Calculated properties

harmonic transition-state theory on rev-vdW-DF2 run on CHCO* → CHC* + O* on Rh(100) (remark: this method missed its lab check on barriers) finished: log10 k_f(200 °C) in s⁻¹ = -6.0, log10 k_f(300 °C) in s⁻¹ = -2.7, log10 k_f(400 °C) in s⁻¹ = -0.5, log10 of the reverse rate constant in s⁻¹ at 300 °C, per site at unit coverages = -4.1
B3LYP-D4/C-PCM with no outer waters run on aqueous [Ga(C6H15NO3)(H2O)5]³⁺, octahedral, singlet, ligand bound by 1 alcohol O, protonated at alcohol O ×2 and amine N; ligand, in any protonation state: triethanolamine finished: maximum harmonic vibrational wavenumber = 3797 1/cm
rev-vdW-DF2 run on cleavage of adsorbed BHOC(CF3)(CHC(CF3)(O)) into surface-bound hexafluoroacetylacetonate and BH on the (100) face of iridium, hfac: hexafluoroacetylacetonate (remark: this method missed its lab check) finished: barrier height from the adsorbed reactant to the transition state = 0.66 eV
RPBE ΔSCF on r2SCAN+rVV10 geometries run on bare, unpassivated (001) surface of the C54 polymorph of TiSi2, surface Ti atom (bonded to 8 Si, and to F of the adsorbate; level with the adsorbate-free surface's top heavy atom) beside intact adsorbed CH3F, areal coverage of 0.64 per square nanometer (remark: its lab check passed, but had no case like this; the thin slab distorts; the surface is metastable, as it has a lower form) finished: Ti 2p3/2 CLS relative to the substrate component = 0.58 eV
r2SCAN run on ordered Hf0.5Zr0.5O2 [P-1], interstitial manganese (Mn_i), ordered alloy (remark: this charge state isn't settled) finished: nearest-neighbor Mn-O distance (charge state +1) = 1.93 Å
r2SCAN run on HfO2 [Pca21], N on O's site next to Y on Hf's site, charge +2, at a 3-fold site of O, C1 symmetry, atom: the defect's N, with 2 O and 2 Hf as neighbours finished: on-site force constant along the stiffest axis (all other atoms fixed) = 33.9 eV/Å², middle eigenvalue of the on-site force-constant matrix with all other atoms held fixed = 17.4 eV/Å², on-site force constant along the softest direction (all other atoms fixed) = 15.1 eV/Å²
optB88-vdW//rev-vdW-DF2 run on the reaction Ni(dmap)2* → Ni(dmap)* + dmap* on Ni/Si-terminated NiSi(111), dmap: 1-dimethylamino-2-propoxide (remark: this method puts whole depositions too far uphill) finished: surface reaction energy ΔE, each adsorbate in its own cell = -1.07 eV
ωB97M-V//r2SCAN+rVV10 run on GeH4 adsorbate on a clean In0.5Ga0.5As(110) substrate, undissociated, 0.69 molecules/nm² (remark: the same calculation in r2SCAN+rVV10 missed its lab check; the alloy is an ordered stand-in) finished: adsorption energy E_ads (negative = exothermic) = -0.39 eV
r2SCAN run on MgO, zirconium atom occupying a magnesium lattice site (Zr_Mg), overall spin moment 1 μB when the defect charge is +1, 2 μB when it is 0 (remark: such energies were too low in their lab check) finished: vertical photoionisation energy for electron release from charge state 0 = 1.81 eV, vertical emission energy for recombination of a valence band hole with the defect in charge state 0 = 3.88 eV
RPBE//rev-vdW-DF2 run on the reaction (CH3)2NNH2* → CH3N(CH2)NH2* + H* on Ru(0001) precovered with 1.3 PhEt per nm², 1.59 nm² cell, PhEt: ethylbenzene (remark: the clean surface's cell may differ in width) finished: ΔΔE_TS (covered − clean, each vs. gas phase) = 0.96 eV
HSE06 on r2SCAN geometries run on amorphous InGaZnO_x (In/Ga/Zn molar ratio 1/1/4), O atom (bonded to 1 In and 3 Zn; 3.44 Å from the defect) at an O vacancy (charge 0; the missing O was bonded to 4 Zn; nearest metals Zn at 1.6 Å, Zn at 1.9 Å, Zn at 1.9 Å, Zn at 3.0 Å and In at 3.6 Å) (remark: such values missed their lab check; a learned potential made the glass; the sign means little, as η is near 1) finished: ¹⁷O QCC (C_Q) = 2.77 MHz
r2SCAN on HSE06 geometries run on 3C-SiC [F-43m], gold atom occupying a silicon lattice site (Au_Si), 3C polytype, charge -2, spin 1/2, about Cs symmetry, nucleus: C with 3 Si at 1.80 to 1.83 Å and 1 Au at 2.14 Å, 3.47 Å from the atom with the most spin, mean of 2 alike (remark: in a test radical the isotropic part was over 25% off the all-electron value) finished: isotropic HFCC for ¹³C = 11.6 MHz, b(¹³C) (where A∥ = a + 2b) = 8.59 MHz
ωB97M-V//r2SCAN+rVV10 run on GaEt3 adsorbed on chlorinated rutile TiO2(110), with 2.6 terminal Cl and 2.6 bridging Cl per nm², coverage 0.87 per nm², intact (remark: not checked against measurements; depends on the slab's thickness; at best metastable, as a reacted form is lower in r2SCAN+rVV10) finished: adsorption energy E_ads (negative = exothermic) = -1.25 eV
harmonic transition-state theory on RPBE//rev-vdW-DF2 run on reaction Cu(cyclo[CCH2CH2CHCHCH2CH2CH])* → Cu* + cyclo[CCH2CH2CHCHCH2CH2CH]* on Al/Cu-terminated θ-CuAl2(101) (remark: the saddle has no imaginary mode on a rigid slab; the saddle is mainly another motion than the bond's breaking) finished: log10 k_f(200 °C) in s⁻¹ = 9.1, log10 k_f(300 °C) in s⁻¹ = 9.5, log10 k_f(400 °C) in s⁻¹ = 9.9, log10 of the reverse rate constant in s⁻¹ at 300 °C, per site at unit coverages = 6.8
ωB97M-V//ωB97X-D3(BJ) run on gas-phase protolysis Ru(CH2CHCH2)2(cod) + HCl → Ru(CH2CHCH2)(cod)Cl + CH3CHCH2, cod: 1,5-cyclooctadiene finished: κ_Eckart (highest TS, 100 °C) = 1.9, κ_Eckart (highest TS, 200 °C) = 1.5, κ_Eckart (highest TS, 300 °C) = 1.3, κ_Eckart (highest TS, 400 °C) = 1.2
transition-state theory on r2SCAN+rVV10 run on amorphous phase of Nb2O5, reaction Nb-O + NH3 → Nb-NH2 + H-O of one molecule with one Nb-O bond, single 1.84 Å bond picked for low TS energy, attacked Nb 5-fold coordinated by O, leaving O 2-fold coordinated by Nb, bond angle at that O 132° (remark: not checked against measurements; a learned potential made the glass; other bonds change too; no tunnelling or back reaction) finished: log10 of the attempt frequency in s⁻¹ at 25 °C, including the zero-point energy factor = 15.0, log10 of the attempt frequency in s⁻¹ at 400 °C, including the zero-point energy factor = 13.7, log10 of the attempt frequency in s⁻¹ at 900 °C, including the zero-point energy factor = 13.3
DD-r2SCAN run on wurtzite AlN [P63mc], Hf on Al's site next to a vacancy of N, net spin 0 μB at charge +2 and 1 μB at charge +1 (remark: the pair isn't bound at some charges; such values missed their lab check) finished: classical (Franck-Condon) emission energy for radiative electron capture at charge +2 = 2.59 eV, vertical photoionisation energy for electron release from charge state +1 = 4.11 eV, vertical emission energy for recombination of a valence band hole with the defect in charge state +1 = 2.54 eV, vertical optical ionization energy, hole to the valence band, initial charge state +2 = 4.06 eV
binary-encounter-Bethe (BEB) theory on G0W0 levels//ωB97X-D3(BJ) run on gaseous ReO2, name: rhenium dioxide (remark: not checked against measurements) finished: ⟨σ_ion v⟩ for Maxwellian electrons at kT_e = 2 eV = 1.7e-16 m³/s, ⟨σ_ion v⟩ for Maxwellian electrons at kT_e = 3 eV = 1.5e-15 m³/s, ⟨σ_ion v⟩ for Maxwellian electrons at kT_e = 5 eV = 1e-14 m³/s, ⟨σ_ion v⟩ for Maxwellian electrons at kT_e = 10 eV = 5.4e-14 m³/s
HSE06 on r2SCAN+rVV10 geometries run on 1L-PtS2 on polar 1L-Al2Te3 (α-In2Se3 type), 2×2 PtS2 on the octahedral side of a √3×√3 polar layer strained to match, 30° twist, P away from PtS2 (remark: not checked against measurements) finished: valence band maximum relative to the vacuum above (at 0.40 of the way from Γ to K in the supercell's folded zone) = -6.116 eV, layer 1 contribution to the VBM (layers counted from the bottom) = 100 %, layer 2 contribution to the VBM (layers counted from the bottom) = 0.00 %, conduction-band minimum relative to the vacuum above (M point, folded supercell BZ) = -4.692 eV, contribution of layer 1 from the bottom to the conduction band minimum = 88 %, contribution of layer 2 from the bottom to the conduction band minimum = 12 %
rev-vdW-DF2 run on adsorbate-free Mo(110), band of the antisymmetric Mo-N stretch of NH2 bonded to two Mo (2 modes per cell) at the reacting site after the step N2H4 → NH2* + NH2* (N2H4 dissociates at its N-N bond), 1.1 nm² surface cell (remark: not checked against measurements; the product may have lower forms) finished: IR band intensity per simulation cell (electric field along the surface normal) = 0.0 km/mol
rev-vdW-DF2 run on single W adatom on bare CoSi2(111), ending in a Si-Co-Si trilayer (remark: the same calculation in r2SCAN+rVV10 missed its lab check on barriers) finished: activation energy for adatom hopping along the easiest direction = 2.731 eV
rev-vdW-DF2 run on the reaction WF6* + Si(CH3)3* → WF5* + SiF(CH3)3* on W(110) (remark: this method puts whole depositions too far uphill; an adsorbed state has a lower form, perhaps behind a barrier) finished: surface reaction energy ΔE, each adsorbate in its own cell = -1.50 eV
TASK run on As vacancy in the interfacial region of pseudomorphic In0.5Ga0.5As on InP(001), in the In0.5Ga0.5As, 0.8 Å away from interface 1 (remark: one site in one model; the same calculation in HSE06 missed its lab check) finished: thermodynamic charge-state transition energy (+1/-1) from the valence band top of In0.5Ga0.5As = 0.51 eV
r2SCAN ΔSCF run on amorphous Ga-Zn oxide (Ga:Zn = 5:1), Ga atom (neighbours O at 1.92, 1.94, 2.01 and 2.11 Å; H at 1.71 Å; nearest metal Ga at 2.85 Å; 1.71 Å from the defect) at interstitial H (charge -1; as H on metal; nearest metals Ga at 1.7 Å, Zn at 1.7 Å, Ga at 3.0 Å, Ga at 3.1 Å and Ga at 3.2 Å) (remark: not checked against measurements; a learned potential made the glass; usually not the lowest form at this charge; includes a lasting rearrangement of the glass; without the cell's charged background, about 0.2 eV higher per unit of positive charge) finished: Ga 2p XPS binding energy shift vs. the mean over Ga atoms in the defect-free film = 0.21 eV
ωB97M-V/C-PCM//B3LYP-D4 run on the aqueous cleavage of the Sn-O bond of Sn(OH)3-OSn(OH)3 (a cluster model of SnO2) by HF2⁻, no further explicit waters, etchant at 1 mol/L, a path on which the metal first binds the new group (remark: this method missed its lab check; the metal has fewer neighbors than in many solids, so may react far more easily than its film; the metal may hold too few waters; with so few waters the barrier may be far off; ωB97M-V's barriers on metals are below measured ones; forms with a further bridge, which can be much lower, were left out) finished: effective activation Gibbs energy at 25 °C (maximum rise above the lowest preceding minimum, reactants included) = 49.9 kJ/mol, decadic logarithm of the Eyring–Polanyi rate per bond in s⁻¹ at 25 °C with etchant at 1 mol dm⁻³ = 4.1
r2SCAN run on MoSi2 [P6222], C40-type structure, fully relaxed shear deformation in the (0001)[01-10] system (remark: treated as a metal, though r2SCAN gives it a small gap) finished: lowest Christoffel eigenvalue ρv² over all propagation directions at 21% shear strain = 42.3 GPa
r2SCAN on HSE06 geometries run on rutile GeO2 [P42/mnm], nitrogen–nitrogen complex (N_O–N_O), charge +1, spin 1/2, about C1 symmetry, nucleus: Ge with 5 O at 1.87 to 1.89 Å and 1 N at 2.08 Å, 3.11 Å from the atom with the most spin (remark: this charge is never the stable one) finished: Voronoi spin population of the atom = 0.024 electrons
LAK on r2SCAN geometries run on amorphous In-Ga oxide (In:Ga = 3:1), In atom (bonded to 5 O; 3.80 Å from the defect) at interstitial H (charge +1; as a hydroxyl; nearest metals In at 2.5 Å, In at 2.7 Å, In at 2.9 Å, In at 3.0 Å and In at 3.1 Å) (remark: such values missed their lab check, which had only other elements; a learned potential made the glass) finished: nuclear quadrupole interaction constant C_Q(¹¹⁵In) = -247 MHz
r2SCAN run on amorphous InGaZnO_x (In/Ga/Zn molar ratio 1/4/1), Zn atom (neighbours O at 1.89, 1.89, 1.97 and 2.09 Å; nearest metal Zn at 2.74 Å), pristine, quenched model 8 (remark: not checked against measurements; a learned potential made the glass) finished: Zn 1s binding energy shift in the initial-state approximation, relative to the Zn mean in the pristine film = -0.23 eV
HISS run on cubic Y2O3 [Ia-3], silicon atom occupying an yttrium lattice site (Si_Y), yttrium site having 6 oxygen neighbours, mean distance 2.28 Å, excess of spin-up over spin-down worth 0 μB at charge +1 and 1 μB at charge 0 (remark: one charge is never the lowest (negative U); the carrier changes its orbital on the way; such barriers missed their lab check, and real ones can be far lower) finished: Marcus activation energy for electron capture by the defect in charge state +1 = 0.03 eV
HSE06 (relaxed in HSE06) run on fluorine incorporated in place of oxygen in a low-density amorphous InGaZnO4 network (mass density 4.75 g/cm³), nearest neighbors of the original O atom: Ga (1.88 Å), Zn (2.01 Å), In (2.26 Å), In (2.45 Å), E_F = E_C, vs. ½F2 and ½O2 (remark: a learned potential made the glass; not checked against measurements; one site in one model; includes a lasting rearrangement of the glass) finished: energy required to form the defect in charge state +1 = -0.90 eV
r2SCAN with semicore states run on amorphous Ga-Zn oxide (Ga:Zn = 1:2), O atom (bonded to 2 Ga and 1 Zn at 1.85 to 2.02 Å), defect-free, quenched sample 6 (remark: such values missed their lab check; a learned potential made the glass) finished: ¹⁷O QCC (C_Q) = 5.10 MHz